Simulation summary

Compound	System	Theory	Remark	Activation barrier from the adsorbed state [eV]	Transition-state energy relative to the separated reactants [eV]
clean Si(001)-(2×1) surface with rebonded SB step edges	reaction H2O(g) → OH* + H* (dissociative adsorption) at two neighbouring rebonded atoms at a step's foot (bare Si and bare Si), 4.73 nm² cell	r2SCAN+rVV10	this method missed its lab check on barriers; the steps were kept buckled, though a level form with spins is lower in some methods	0.10	-0.85